Simulation summary

Fe8SnSe18 in P-1, no. 2
functional: r2SCAN+rVV10
mean surface energy of the equilibrium morphology: 0.70 J/m²
Wulff area fraction of the main facet family: 55 %
flatness of the equilibrium crystal shape: 2.11
energy of formation of a 5 nm nanocrystal: -0.186 eV/atom

KLiY2Ge2S6 in P2_1/m, no. 11
functional: r2SCAN+rVV10
mean surface energy of the equilibrium morphology: 0.38 J/m²
Wulff area fraction of the main facet family: 30 %
flatness of the equilibrium crystal shape: 1.12
elongation of the equilibrium crystal habit: 2.07
degree of sphericity of the equilibrium crystal habit: 0.83
energy of formation of a 5 nm nanocrystal: -1.408 eV/atom

Ti2V5W5Cd6 in P4mm, no. 99
functional: r²SCAN
mean surface energy of the equilibrium morphology: 1.21 J/m²
Wulff area fraction of the main facet family: 59 %
flatness of the equilibrium crystal shape: 2.86
elongation of the equilibrium crystal habit: 1
degree of sphericity of the equilibrium crystal habit: 0.76
energy of formation of a 5 nm nanocrystal: 0.168 eV/atom

CsTi2OTe2 in P4/mmm, no. 123
functional: r²SCAN
mean surface energy of the equilibrium morphology: 0.44 J/m²
Wulff area fraction of the main facet family: 40 %
flatness of the equilibrium crystal shape: 2.03
elongation of the equilibrium crystal habit: 1
degree of sphericity of the equilibrium crystal habit: 0.86
energy of formation of a 5 nm nanocrystal: -1.596 eV/atom

Ba3Zr2S7 in Cmcm, no. 63
functional: r2SCAN+rVV10
mean surface energy of the equilibrium morphology: 0.64 J/m²
flatness of the equilibrium crystal shape: 1.05
elongation of the equilibrium crystal habit: 1.1
degree of sphericity of the equilibrium crystal habit: 0.89
energy of formation of a 5 nm nanocrystal: -2.023 eV/atom

CsTaW8Se6S12 in P6_3/mmc, no. 194
functional: r2SCAN+rVV10
mean surface energy of the equilibrium morphology: 0.30 J/m²
Wulff area fraction of the main facet family: 73 %
flatness of the equilibrium crystal shape: 7.75
elongation of the equilibrium crystal habit: 1
energy of formation of a 5 nm nanocrystal: -0.775 eV/atom

Rh3Si in I4/mcm, no. 140
functional: r²SCAN
mean surface energy of the equilibrium morphology: 2.18 J/m²
Wulff area fraction of the main facet family: 37 %
flatness of the equilibrium crystal shape: 1
elongation of the equilibrium crystal habit: 1
degree of sphericity of the equilibrium crystal habit: 0.97
energy of formation of a 5 nm nanocrystal: -0.291 eV/atom

NaMg6AlGe3O13(OH)F in P-1, no. 2
functional: r²SCAN
mean surface energy of the equilibrium morphology: 0.61 J/m²
Wulff area fraction of the main facet family: 71 %
flatness of the equilibrium crystal shape: 4.62
elongation of the equilibrium crystal habit: 1.08
degree of sphericity of the equilibrium crystal habit: 0.61
energy of formation of a 5 nm nanocrystal: -2.478 eV/atom

Na2Mg2Zr8Cd3N4 in P3m1
functional: r²SCAN
mean surface energy of the equilibrium morphology: 0.70 J/m²
Wulff area fraction of the main facet family: 64 %
flatness of the equilibrium crystal shape: 3.36
elongation of the equilibrium crystal habit: 1
degree of sphericity of the equilibrium crystal habit: 0.70
energy of formation of a 5 nm nanocrystal: -0.726 eV/atom

LaGaF in R-3m, no. 166
functional: r2SCAN+rVV10
mean surface energy of the equilibrium morphology: 0.97 J/m²
Wulff area fraction of the main facet family: 32 %
flatness of the equilibrium crystal shape: 1.5
elongation of the equilibrium crystal habit: 1
degree of sphericity of the equilibrium crystal habit: 0.91
energy of formation of a 5 nm nanocrystal: -2.245 eV/atom

bismuth germanate in I-43d, no. 220, face: (2 1 1)
functional: r2SCAN+rVV10
mean surface energy of the equilibrium morphology: 0.94 J/m²
flatness of the equilibrium crystal shape: 1
elongation of the equilibrium crystal habit: 1
degree of sphericity of the equilibrium crystal habit: 0.91
energy of formation of a 5 nm nanocrystal: -1.535 eV/atom
contribution of {211} to the surface area of the equilibrium crystal shape (ECS): 0.0 %

La6PaO12 in R-3, no. 148
functional: r²SCAN
mean surface energy of the equilibrium morphology: 0.73 J/m²
Wulff area fraction of the main facet family: 66 %
flatness of the equilibrium crystal shape: 1.12
elongation of the equilibrium crystal habit: 1
degree of sphericity of the equilibrium crystal habit: 0.87
energy of formation of a 5 nm nanocrystal: -3.561 eV/atom

BaCa5YBi2AlO6 in Cmcm, no. 63
functional: r²SCAN
mean surface energy of the equilibrium morphology: 0.60 J/m²
Wulff area fraction of the main facet family: 52 %
flatness of the equilibrium crystal shape: 2.74
elongation of the equilibrium crystal habit: 1.07
degree of sphericity of the equilibrium crystal habit: 0.78
energy of formation of a 5 nm nanocrystal: -2.545 eV/atom

rock-salt SrSe in Fm-3m
functional: r2SCAN+rVV10
mean surface energy of the equilibrium morphology: 0.51 J/m²
Wulff area fraction of the main facet family: 100 %
flatness of the equilibrium crystal shape: 1
elongation of the equilibrium crystal habit: 1
degree of sphericity of the equilibrium crystal habit: 0.81
energy of formation of a 5 nm nanocrystal: -2.242 eV/atom

Ce6VO12 in R-3, no. 148
functional: r²SCAN
mean surface energy of the equilibrium morphology: 0.76 J/m²
Wulff area fraction of the main facet family: 76 %
flatness of the equilibrium crystal shape: 1
elongation of the equilibrium crystal habit: 1.23
degree of sphericity of the equilibrium crystal habit: 0.86
energy of formation of a 5 nm nanocrystal: -3.475 eV/atom

Ti3TaC4 in Pm-3m
functional: r²SCAN
mean surface energy of the equilibrium morphology: 1.75 J/m²
flatness of the equilibrium crystal shape: 1
elongation of the equilibrium crystal habit: 1
energy of formation of a 5 nm nanocrystal: -0.795 eV/atom

Pb2RuO6 in P4_2/mnm, no. 136
functional: r²SCAN
mean surface energy of the equilibrium morphology: 0.55 J/m²
flatness of the equilibrium crystal shape: 1

Li2V2Mo3S10 in Cmcm, no. 63
functional: r²SCAN
mean surface energy of the equilibrium morphology: 0.57 J/m²
Wulff area fraction of the main facet family: 61 %
flatness of the equilibrium crystal shape: 3.61
elongation of the equilibrium crystal habit: 1.08
degree of sphericity of the equilibrium crystal habit: 0.71
energy of formation of a 5 nm nanocrystal: -1.043 eV/atom

LiMgScTe3 in P6_322, no. 182
functional: r2SCAN+rVV10
mean surface energy of the equilibrium morphology: 0.63 J/m²
Wulff area fraction of the main facet family: 33 %
flatness of the equilibrium crystal shape: 1
elongation of the equilibrium crystal habit: 1.03
degree of sphericity of the equilibrium crystal habit: 0.97
energy of formation of a 5 nm nanocrystal: -1.107 eV/atom

Y2HfN2 in P6_3/mmc, no. 194
functional: r²SCAN
mean surface energy of the equilibrium morphology: 1.31 J/m²
flatness of the equilibrium crystal shape: 1.06
elongation of the equilibrium crystal habit: 1
degree of sphericity of the equilibrium crystal habit: 0.94
energy of formation of a 5 nm nanocrystal: -1.272 eV/atom

CsIr2O4 in P2_1/m, no. 11
functional: r²SCAN
mean surface energy of the equilibrium morphology: 0.56 J/m²
Wulff area fraction of the main facet family: 43 %
flatness of the equilibrium crystal shape: 2.61
elongation of the equilibrium crystal habit: 1.01
degree of sphericity of the equilibrium crystal habit: 0.79
energy of formation of a 5 nm nanocrystal: -0.937 eV/atom

Li2WSiN4 in I-42m, face: (0 0 1)
functional: r2SCAN+rVV10
mean surface energy of the equilibrium morphology: 1.47 J/m²
Wulff area fraction of the main facet family: 44 %
flatness of the equilibrium crystal shape: 1.19
elongation of the equilibrium crystal habit: 1
degree of sphericity of the equilibrium crystal habit: 0.87
energy of formation of a 5 nm nanocrystal: -0.752 eV/atom

Na4RuH6 in P4/mnc, no. 128, face: (0 0 1)
functional: r²SCAN
mean surface energy of the equilibrium morphology: 0.52 J/m²
Wulff area fraction of the main facet family: 73 %
flatness of the equilibrium crystal shape: 1.06
elongation of the equilibrium crystal habit: 1
degree of sphericity of the equilibrium crystal habit: 0.91
energy of formation of a 5 nm nanocrystal: -0.279 eV/atom

Cs3Ga13As10 in Pm-3, no. 200
functional: r2SCAN+rVV10
mean surface energy of the equilibrium morphology: 0.65 J/m²
Wulff area fraction of the main facet family: 52 %
flatness of the equilibrium crystal shape: 1
elongation of the equilibrium crystal habit: 1
degree of sphericity of the equilibrium crystal habit: 0.98
energy of formation of a 5 nm nanocrystal: -0.282 eV/atom

Ta3Al2C in P4_132, no. 213
functional: r²SCAN
mean surface energy of the equilibrium morphology: 2.59 J/m²
flatness of the equilibrium crystal shape: 1
elongation of the equilibrium crystal habit: 1
degree of sphericity of the equilibrium crystal habit: 0.98
energy of formation of a 5 nm nanocrystal: -0.235 eV/atom

Ti2WC3 in P-3m1
functional: r²SCAN
mean surface energy of the equilibrium morphology: 1.58 J/m²
Wulff area fraction of the main facet family: 100 %
flatness of the equilibrium crystal shape: 1
elongation of the equilibrium crystal habit: 1
degree of sphericity of the equilibrium crystal habit: 0.81
energy of formation of a 5 nm nanocrystal: -0.520 eV/atom

W23Sn3Bi3 in P4mm, no. 99
functional: r2SCAN+rVV10
mean surface energy of the equilibrium morphology: 0.72 J/m²
Wulff area fraction of the main facet family: 83 %
flatness of the equilibrium crystal shape: 8.9
elongation of the equilibrium crystal habit: 1
degree of sphericity of the equilibrium crystal habit: 0.47

CsAuTeS2 in C2/m, no. 12
functional: r2SCAN+rVV10
mean surface energy of the equilibrium morphology: 0.23 J/m²
Wulff area fraction of the main facet family: 48 %
flatness of the equilibrium crystal shape: 1.09
elongation of the equilibrium crystal habit: 1.17
degree of sphericity of the equilibrium crystal habit: 0.89
energy of formation of a 5 nm nanocrystal: -0.512 eV/atom

KSc5Ir4Au2 in P4/mmm
functional: PBEsol
mean surface energy of the equilibrium morphology: 0.57 J/m²
Wulff area fraction of the main facet family: 73 %
flatness of the equilibrium crystal shape: 5.33
elongation of the equilibrium crystal habit: 1
degree of sphericity of the equilibrium crystal habit: 0.59
energy of formation of a 5 nm nanocrystal: -0.694 eV/atom

Ge in P42/ncm
functional: r2SCAN+rVV10
mean surface energy of the equilibrium morphology: 1.16 J/m²
Wulff area fraction of the main facet family: 25 %
flatness of the equilibrium crystal shape: 1.05
elongation of the equilibrium crystal habit: 1
degree of sphericity of the equilibrium crystal habit: 0.98
energy of formation of a 5 nm nanocrystal: 0.253 eV/atom
experimental value: Ge (Fd-3m): surface energy 1.06 J/m² ({111} implied)

y-yttrium disilicate
functional: r2SCAN+rVV10
mean surface energy of the equilibrium morphology: 1.33 J/m²
Wulff area fraction of the main facet family: 21 %
flatness of the equilibrium crystal shape: 1.13
elongation of the equilibrium crystal habit: 1.03
degree of sphericity of the equilibrium crystal habit: 0.93
energy of formation of a 5 nm nanocrystal: -3.411 eV/atom

K2Li4SrGe24P24 in P4/m, no. 83
functional: r2SCAN+rVV10
remark: with most of the surface rearranged
mean surface energy of the equilibrium morphology: 0.47 J/m²
Wulff area fraction of the main facet family: 55 %
flatness of the equilibrium crystal shape: 1
elongation of the equilibrium crystal habit: 2.71
degree of sphericity of the equilibrium crystal habit: 0.82
energy of formation of a 5 nm nanocrystal: -0.104 eV/atom